Calculated properties

1. CoPd3 [P63/mmc]: SevenNet-0 (machine-learned potential) energy of mixing from Co and Pd in the P63/mmc structure 55.22 meV/atom